compound  space group  theory  result
PbInI<sub>5</sub>  P4/n, no. 85  r²SCAN+rVV10  volume 43.3 Å³ per atom
VRu<sub>3</sub>B<sub>8</sub>  Pmm2, no. 25  r2SCAN  magnetic moment 0.00 μB per atom